{"compound": "K–Te pair (neutral atoms, isolated)", "system": "lowest electronic state found, relative to the separate atoms", "method": "scalar-relativistic ωB97M-V", "remark": "not checked against measurements", "interaction energy (0.25 Å apart) [eV]": 10201.0, "interaction energy (0.3 Å apart) [eV]": 6716.3, "interaction energy (0.35 Å apart) [eV]": 4532.1, "interaction energy (0.4 Å apart) [eV]": 3186.9, "interaction energy (0.45 Å apart) [eV]": 2320.6, "interaction energy (0.5 Å apart) [eV]": 1742.7}